DFT results

compound  case  theory  remark  result
5-cation-layer free-standing R3 HfO2(111) slab  (hkl) on the 5.1 × 5.1 × 5.1 Å cell, HF coverage of 1 per 44 Å² in-plane cell on each side, faces designated by the polarization before relaxation  one-shot HSE06 on r²SCAN+rVV10 orbitals and geometries  not checked against measurements; the film left that phase as it relaxed, and what it became depends on the search; rough, as the bare film leaves this phase  ΔE per adsorbed HF with respect to the clean film (negative when adsorption is favored) -1.976 eV
isolated slab with 8 metal-atom layers built from bulk ferroelectric Pca21 Hf0.5Zr0.5O2 in the (001) orientation  P along c, Hf and Zr ordered on alternate planes, F⁻ adsorption on the positive side and F-for-O substitution on the negative side, 1 of each per 26 Å²  PBEsol on r²SCAN+rVV10 geometries  not checked against measurements; rough, as the bare film leaves this phase  energy of reaction of HF with the clean slab to give surface charges and H2O, per charge pair (negative if downhill) -1.197 eV
isolated slab with 6 metal-atom layers built from bulk ferroelectric Pca21 ZrO2 in the (001) orientation  polar c axis, NH2⁻ groups added to the positive face and H⁺ ions to the negative face, 1 of each per 27 Å² surface cell  LDA on r²SCAN+rVV10 geometries  not checked against measurements; rough, as the bare film leaves this phase  E_ads per charge pair put on the faces of the bare film by taking up NH3 (negative if favourable) -0.912 eV